Simulation summary

With RPBE on r2SCAN geometries, we obtain for an additional gold atom in the amorphous Mo2C matrix (starting positions at the largest voids, after relaxation, mean over sites) (remark: the same calculation in r2SCAN missed its lab check; a learned potential made the glass; a lower path may be missing; other atoms move most in some hops; some hops don't start from their lowest state; single hops understate the barrier to diffusion) a lowest hopping barrier (single jump) of 1.20 eV and a solution energy at the transition state of the lowest-barrier hop (bulk Au reference) of 3.52 eV.
With PBEsol on r2SCAN geometries, we obtain for an additional beryllium atom in the amorphous ZrB2 matrix (starting positions at the largest voids, after relaxation, mean over sites) (remark: the same calculation in r2SCAN missed its lab check; a learned potential made the glass; single hops understate the barrier to diffusion) a lowest hopping barrier (single jump) of 1.65 eV and a solution energy at the transition state of the lowest-barrier hop (bulk Be reference) of 1.18 eV.
With r2SCAN, we obtain for an additional silver atom in the amorphous Ni50Zr50 matrix (starting positions at the largest voids, after relaxation, mean over sites) (remark: this method missed its lab check; a learned potential made the glass; single hops understate the barrier to diffusion) a lowest hopping barrier (single jump) of 1.27 eV.
Calculations on an extra B atom in amorphous Ru72B28 (relaxed from the largest voids, mean over sites) with r2SCAN (remark: this method missed its lab check; a learned potential made the glass; single hops understate the barrier to diffusion) yield a lowest hopping barrier (single jump) of 1.04 eV.